r2SCAN+rVV10 run on Ge(100)-(2×1)-Cl with Cl–Ge–Ge–Cl dimers, after uptake of 1.6 O per nm², 1.28 nm² surface cell (remark: a rebuilt layer, which a real surface needn't reach; this method missed its lab check on level shifts) finished: shift of the vacuum level from the unmodified surface (against the potential deep in the slab) = 0.12 eV